Calculated properties

At the DFT (r2SCAN) level, La2Rh2Pd (space group Immm) shows a V/N of 21.6 A^3/atom.

At the MACE-MPA-0 (machine-learned potential) level, Ti2RuAl3 (space group P63/mmc) shows a V/N of 15.6 A^3/atom.

At the PET-OMAD-S (machine-learned potential) level, LuLi4Ag (space group P6/mmm) shows a V/N of 18.9 A^3/atom.

According to EAM (force field), FeCoNi4 (space group Pm) has a V/N of 11.1 A^3/atom.

At the DFT (PBEsol) level, Ti5V3N2 (space group I4/mmm) shows a V/N of 13.2 A^3/atom.

At the DFT (PBEsol) level, ScV3Ru4 (space group P4/mmm) shows a V/N of 13.7 A^3/atom.

According to PET-OMAD-S (machine-learned potential), Ca3La6B2CSn3 (space group C2/m) has a V/N of 27.3 A^3/atom.

According to PET-OMat-S (machine-learned potential), Ca6SeTe4S (space group C2/m) has a V/N of 30.1 A^3/atom.

According to vdW-DF3-opt1, SrZnGa3 (space group Fmm2) has a V/N of 20.1 A^3/atom.

At the DFT (r2SCAN) level, SrAu3Sn3 (space group Pmmn) shows a V/N of 24.1 A^3/atom.

At the DFT (r2SCAN) level, CsLi2Sb (space group Pmmn) shows a V/N of 32.0 A^3/atom.

According to MACE-MPA-0 (machine-learned potential), Ni6Co4CuAl (space group Imm2) has a V/N of 11.2 A^3/atom.

According to PET-OMat-S (machine-learned potential), Hf2Ta2GaSi (space group C2) has a V/N of 17.8 A^3/atom.

According to PET-OMAD-S (machine-learned potential), Li2CdLa3Pd3 (space group Amm2) has a V/N of 22.0 A^3/atom.

At the GAM level, Si2Ge (space group P43212) shows a V/N of 19.3 A^3/atom.

At the optPBE-vdW level, Co3Ru3Ge2Si (space group P-62m) shows a V/N of 13.1 A^3/atom.